## monoclinic hafnium(IV) oxide (#14), nearest-neighbor Zr_Hf–W_Hf pair, charge 0, spin 1, about C1 symmetry, nucleus: Hf with 7 O at 2.04 to 2.25 Å, 3.41 Å from the atom with the most spin
hybrid DFT (HSE06) results
remark: hardly checked against measurements for such a metal; the isotropic part lacks core polarization
principal component of A(¹⁷⁷Hf) with the smallest absolute value: 7.85 MHz
¹⁷⁷Hf HFC principal value A_ii (second largest in magnitude): 8.36 MHz
¹⁷⁷Hf HFC principal value A_ii (greatest in magnitude): 8.97 MHz

## ordered Hf0.5Zr0.5O2 (#7), Sc_Hf center, polar orthorhombic phase, Hf and Zr in alternate (001) planes, charge 0, spin 1/2, about C1 symmetry, nucleus: Hf with 7 O at 2.03 to 2.25 Å, 2.25 Å from the atom with the most spin
hybrid DFT (HSE06) results
remark: a lower, rearranged state exists; the isotropic part lacks core polarization
principal component of A(¹⁷⁷Hf) with the smallest absolute value: -13.8 MHz
¹⁷⁷Hf HFC principal value A_ii (second largest in magnitude): -14.9 MHz
¹⁷⁷Hf HFC principal value A_ii (greatest in magnitude): -16.5 MHz

## hafnium(IV) silicate (#141), nearest-neighbor Va_Si–P_Si pair, charge 0, spin 1/2, about C1 symmetry, nucleus: Hf with 8 O at 1.94 to 2.39 Å, 4.29 Å from the atom with the most spin
hybrid DFT (HSE06) results
remark: the isotropic part lacks core polarization
principal component of A(¹⁷⁷Hf) with the smallest absolute value: 5.43 MHz
¹⁷⁷Hf HFC principal value A_ii (second largest in magnitude): 5.53 MHz
¹⁷⁷Hf HFC principal value A_ii (greatest in magnitude): 7.29 MHz

## hexagonal lanthanum sesquioxide (#164), nearest-neighbor Hf_La–Hf_La pair, charge +1, spin 1/2, about C1 symmetry, nucleus: Hf with 5 O at 2.02 to 2.12 Å, part of the defect and with the most spin
hybrid DFT (HSE06) results
remark: this charge is never the stable one; the isotropic part lacks core polarization
principal component of A(¹⁷⁷Hf) with the smallest absolute value: 5.77 MHz
¹⁷⁷Hf HFC principal value A_ii (second largest in magnitude): 6.40 MHz
¹⁷⁷Hf HFC principal value A_ii (greatest in magnitude): 22.1 MHz